First-principles data

1. bare Ru(0001) surface, reaction Ru(EtCp)(NC4H4) → C11H12NRu* + H* (by C-H scission; Ru(EtCp)(NC4H4) = (ethylcyclopentadienyl)(pyrrolyl)ruthenium) at a full inhibitor layer of aniline (bound by aniline → C6H6N* + ½ H2; 1.9 per nm²), A = 1.57 nm² per cell: r2SCAN+rVV10 (remark: a spectator ligand has slipped on or left its metal; the inhibitors move aside, over an unknown barrier) reacting C···H separation at the transition state 1.72 Å, reacting H···Ru separation at the transition state 1.68 Å, reacting C···Ru separation at the transition state 2.75 Å
2. bare W(110), reaction HfCp(NMe2)3 → C11H22HfN3* + H* (by C-H scission; HfCp(NMe2)3 = (cyclopentadienyl)tris(dimethylamido)hafnium) at a full inhibitor layer of CF3COOH (bound by CF3COOH → C2OF3* + O* + ½ H2; 3.4 per nm²), 1.48 nm² cell: r2SCAN+rVV10 reacting C···H separation at the transition state 1.35 Å, reacting H···W separation at the transition state 2.20 Å, reacting C···W separation at the transition state 3.37 Å